the Ge2N2O(010) surface [Cmc2_1] (film 5.8 angstroms in thickness) was studied in PBE0@PBE, where its theoretical smallest direct gap equals 3.498 eV. Within HSE06@PBE, BeZnO2 [P3m1] is found to have a theoretical smallest direct gap of 3.981 eV.